Calculated properties

1. amorphous SiO2 with 4.1 OH per nm², reaction O-[C2H6ClSi]* + MoO2Cl2 → O-MoOCl2(O[C2H6ClSi])* at a full inhibitor layer of dichlorodimethylsilane (bound by SiMe2Cl2 + H* → SiC2H6Cl* + HCl; 2.8 per nm²), less one molecule per cell,, 1.45 nm² cell: r2SCAN+rVV10 (remark: not checked against measurements; one patch of a glass that a learned potential made; the slab has a lower form) energy of the adsorbed products relative to the separated reactants -0.50 eV
2. model native oxide of Mo: a-MoO3, 4.1 OH nm⁻², reaction Ru(tmm)(CO)3 → Ru(tmm)(CO)2* + CO (Ru(tmm)(CO)3 = tricarbonyl(trimethylenemethane)ruthenium) at a full inhibitor layer of acetic acid (bound by AcOH + OH* → C2H3O2* + H2O; 4.1 per nm²), less one molecule per cell,, 1.46 nm² cell: HSE06-D3(BJ)//r2SCAN+rVV10 (remark: not checked against measurements; a structure isn't fully relaxed; one patch of a glass that a learned potential made; the reference layer relaxed to a lower form) energy of the adsorbed products relative to the separated reactants 0.61 eV
3. 4H-SiC(11-20) with all other sites capped by H, reaction CH3* → CH2* + H* (decomposition of an adsorbed fragment; the group's H moves to a surface C atom that is bonded to its site) at two bonded surface atoms (Si-CH3 and bare C), 1.07 nm² cell: HSE06-D3(BJ)//r2SCAN+rVV10 (remark: not checked against measurements) reaction energy 0.01 eV
4. decomposition of surface-bound POF3 to surface-bound PF3 and oxygen adatom on Ir(111): optB88-vdW//rev-vdW-DF2 (remark: not checked against measurements) reaction energy with each species adsorbed separately -0.75 eV
5. the reaction Ni(tmeda)Cl2* → NiCl2* + tmeda* on Si-terminated NiSi2(111), tmeda: tetramethylethylenediamine: rev-vdW-DF2 (remark: this method puts whole depositions too far uphill) reaction energy with each species adsorbed separately -1.04 eV
6. decomposition of surface-bound CH2CCCCH to surface-bound CHCCCCH and hydrogen adatom on Mo(110): r2SCAN+rVV10//rev-vdW-DF2 (remark: not checked against measurements) reaction energy with each species adsorbed separately -0.64 eV
7. decomposition of chemisorbed or physisorbed ScI3 to surface-bound ScI2 and I on Al/Sc-terminated Al3Sc(111): RPBE//rev-vdW-DF2 (remark: this method puts whole depositions too far uphill) reaction energy with each species adsorbed separately 0.59 eV
8. decomposition of surface-bound WOCl2 to surface-bound WOCl and chlorine adatom on W(110): RPBE//rev-vdW-DF2 (remark: this method puts whole depositions too far uphill) reaction energy with each species adsorbed separately -0.73 eV
9. decomposition of surface-bound BCl2 to surface-bound BCl and chlorine adatom on Rh(211): rev-vdW-DF2 (remark: not checked against measurements) reaction energy with each species adsorbed separately -1.23 eV
10. hydrogenated amorphous silicon carbon nitride (SiCN:H) with 39 at.% H (model composition Si36N22C28H54), reaction Si-CH3 + H2O → Si-OH + CH4 of one molecule with one Si-CH3 bond, at one 1.86 Å bond picked as typical, with the attacked Si bonded to 2 N and 2 C, and the leaving C to 3 H and 1 Si at angles of 110°, 110° and 113° to the bond: rev-vdW-DF2 on r2SCAN+rVV10 geometries (remark: the same calculation in r2SCAN+rVV10 missed its lab check on reaction energies; the glass is a bond-switching model) final-state energy relative to the free reactant molecule and pristine glass (by-product in the gas phase, negative if exoergic) -1.11 eV
11. decomposition of surface-bound CH3CHC to surface-bound CH2CHC and hydrogen adatom on Ru(10-15): RPBE//rev-vdW-DF2 (remark: not checked against measurements) reaction energy with each species adsorbed separately -0.48 eV
12. reaction of adsorbed RhCl with adsorbed H to give adsorbed Rh and adsorbed HCl on Al/Rh-terminated RhAl(110): optB88-vdW//rev-vdW-DF2 (remark: this method puts whole depositions too far uphill) reaction energy with each species adsorbed separately 1.36 eV
13. carbon-doped oxide (SiCOH) with two CH3 for every three Si (amorphous Si27C18O45H54 model), reaction Si-CH3 + H2S → Si-SH + CH4 of one molecule with one Si-CH3 bond, at one 1.84 Å bond picked for a low product, with the attacked Si bonded to 3 O and 1 C, and the leaving C to 3 H and 1 Si at angles of 110°, 111° and 111° to the bond: rev-vdW-DF2 on r2SCAN+rVV10 geometries (remark: the same calculation in r2SCAN+rVV10 missed its lab check on reaction energies; the glass is a bond-switching model) final-state energy relative to the free reactant molecule and pristine glass (by-product in the gas phase, negative if exoergic) -0.66 eV
14. bare TiC(100) slab, reaction SiMe3(NMe2) → C5H14NSi* + H* (by C-H scission; SiMe3(NMe2) = (dimethylamino)trimethylsilane), 1.21 nm² cell: r2SCAN+rVV10 (remark: not checked against measurements) energy of the adsorbed products relative to the separated reactants -0.18 eV
15. decomposition of chemisorbed or physisorbed SiHF3 to surface-bound SiHF2 and F on Ni/Si-terminated NiSi(111): RPBE//rev-vdW-DF2 (remark: not checked against measurements) reaction energy with each species adsorbed separately -0.77 eV
16. decomposition of chemisorbed or physisorbed CHNH to surface-bound CNH and H on Co/Si-terminated CoSi(100): optB88-vdW//rev-vdW-DF2 (remark: not checked against measurements) reaction energy with each species adsorbed separately 0.29 eV
17. amorphous Si3N4 with 4.3 NH2 and 4.3 NH per nm², reaction [C4H10O3Si]H* + MoO2Cl2 → [C4H10O3Si]MoO2Cl* + HCl at a full inhibitor layer of butyltrihydroxysilane (bound by Si(nBu)(OH)3 + NH2* → SiC4H11O3* + NH3; 3.4 per nm²), 1.16 nm² cell: r2SCAN+rVV10 (remark: not checked against measurements; its edge-sharing tetrahedra may be unusually reactive; one patch of a glass that a learned potential made; the separated products may be too high; the slab has a lower form) ΔEr for non-interacting reactants going to non-interacting products 0.06 eV
18. hydrogenated silicon-rich silicon nitride (SRN, a-SiN:H, H atomic fraction 13%) represented by Si52N56H16, reaction Si-H + HF → Si-F + H2 of one molecule with one Si-H bond, at one 1.48 Å bond picked as typical, with the attacked Si bonded to 1 H and 3 N, and the leaving H to 1 Si: PBE0-D3(BJ) on r2SCAN+rVV10 geometries (remark: the same calculation in r2SCAN+rVV10 missed its lab check on reaction energies; the glass is a bond-switching model) final-state energy relative to the free reactant molecule and pristine glass (by-product in the gas phase, negative if exoergic) -1.31 eV
19. Cu2O(100) with a bridging OH density of 5.6 nm⁻², as a model of the native oxide on Cu, reaction pyridine → C5H4N* + H* (by C-H scission), 1.43 nm² cell: optB88-vdW//r2SCAN+rVV10 (remark: not checked against measurements) E(adsorbed products) − E(separated reactants), with the surface annealed -0.32 eV
20. disordered RuO2 layer on Ru(0001), with 3.8 OH per nm² (a model of ruthenium's native oxide), reaction SiMe3(NMe2) → C5H14NSi* + H* (by C-H scission; SiMe3(NMe2) = (dimethylamino)trimethylsilane), 1.57 nm² cell: rev-vdW-DF2//r2SCAN+rVV10 (remark: not checked against measurements; its electronic state is in doubt; one patch of a glass that a learned potential made) energy of the adsorbed products relative to the separated reactants -1.94 eV
21. CH2N(CH2)CHCH dissociation into CH2NCH2 and C2H2 on the Ni-terminated (100) surface of δ-Ni2Si (lattice axes b < a < c): optB88-vdW//rev-vdW-DF2 (remark: not checked against measurements) reaction energy with each species adsorbed separately 0.05 eV
22. clean Ni(111), reaction MoO2Cl2 → MoO2Cl* + Cl* (dissociative adsorption), 0.83 nm² cell: r2SCAN+rVV10 (remark: not checked against measurements) reaction energy ΔE, separated reactants → product -2.91 eV, energy of reaction from isolated reactants to product, at the best site identified -3.10 eV
23. reaction (Cp)* → cyclo[CCHCHCHCH]* + H* on N-terminated ε-TaN(10-11): rev-vdW-DF2 (remark: not checked against measurements) reaction energy with each species adsorbed separately -0.78 eV
24. clean Cu(111), reaction HfCl4 → HfCl3* + Cl* at a full inhibitor layer of acetic acid (bound by AcOH → C2H3O2* + ½ H2; 6.7 per nm²), 1.48 nm² cell: r2SCAN+rVV10 (remark: not checked against measurements; the inhibitors move aside, over an unknown barrier) energy of the adsorbed products relative to the separated reactants -2.19 eV
25. decomposition of surface-bound CHCHC to surface-bound CHC and CH on silicon-terminated tetragonal WSi2(112): optB88-vdW//rev-vdW-DF2 (remark: not checked against measurements; the surface itself rearranges) reaction energy with each species adsorbed separately 0.14 eV
26. clean (001) surface of silicon with 2×1 periodicity, reaction GeH4(g) → GeH3* + H* (dissociative adsorption) at neighbouring atoms of two dimers in one row (bare Si and bare Si), 2.36 nm² cell: HSE06-D3(BJ)//r2SCAN+rVV10 (remark: not checked against measurements; other bonds change too; the product isn't quite the equation's) reaction energy ΔE, separated reactants → product -1.85 eV
27. clean Pt(111), reaction MoCp2H2 → C10H11Mo* + H* (by C-H scission; MoCp2H2 = bis(cyclopentadienyl)dihydridomolybdenum), 1.07 nm² cell: r2SCAN+rVV10 (remark: not checked against measurements; its electronic state is in doubt) energy of the adsorbed products relative to the separated reactants -3.70 eV
28. amorphous HfO2 network, reaction Hf-O + H2 → Hf-H + H-O of one molecule with one Hf-O bond, at one 2.2 Å bond picked as typical, with the attacked Hf bonded to 8 O, and the leaving O to 3 Hf at angles of 103° and 144° to the bond: rev-vdW-DF2 on r2SCAN+rVV10 geometries (remark: the same calculation in r2SCAN+rVV10 missed its lab check on reaction energies; a learned potential made the glass; other bonds change too; the search is unsure in glasses with a metal; the attacked bond doesn't fully break) reaction energy relative to the gas-phase molecule and the pristine glass (negative = exothermic) 2.14 eV
29. reaction MeCpH* → (MeCp)* + H* on Si-terminated PtSi(011) (axes b < a < c), MeCpH: 1-methylcyclopentadiene: RPBE//rev-vdW-DF2 (remark: not checked against measurements) reaction energy with each species adsorbed separately 0.09 eV
30. amorphous InGaZnO4 network, reaction Ga-O + HF → Ga-F + H-O of one molecule with one Ga-O bond, lowest found in a search over such bonds: r2SCAN on r2SCAN+rVV10 geometries (remark: the same calculation in r2SCAN+rVV10 missed its lab check on reaction energies; a learned potential made the glass; the search is unsure in glasses with a metal; the attacked bond doesn't fully break) reaction energy relative to the gas-phase molecule and the pristine glass (negative = exothermic) -1.29 eV
31. reaction AlCpI2* → AlCpI* + I* on Al/Ir-terminated IrAl(110): RPBE//rev-vdW-DF2 (remark: this method puts whole depositions too far uphill) reaction energy with each species adsorbed separately -0.51 eV
32. reaction Al(N(CH3)2)* + H* → Al* + HN(CH3)2* on Al-terminated Al3Ti(110): rev-vdW-DF2 (remark: this method puts whole depositions too far uphill) reaction energy with each species adsorbed separately -0.02 eV